Calculated properties

Crystal & Symmetry & Case & Functional & Volume [A^3/atom] \\
\hline
Ag7Pb3 & C2/m & at p = 5 GPa & EAM (force field) & 20 \\